Ni at the coincidence interface of Ir(111) with N-terminated TiN(111), most stable interstitial site, one solute atom per 1.02 nm², matched at 16:13 surface cells, rotated by 13.9°, TiN strained by 0.8% and 0.8% / r²SCAN (remark: not checked against measurements; an idealized interface, with no sites tried inside the TiN) / ΔE_seg (bulk Ir substitutional reference, negative = exothermic segregation): -0.76 eV
silver at the Σ5 (001) twist grain boundary in face-centered cubic iridium, substituted for the most compressed Ir atom, one solute atom per 0.74 nm² of grain boundary / r²SCAN (remark: this method missed its lab check) / ΔE_seg (bulk Ir substitutional reference, negative = exothermic segregation): -0.05 eV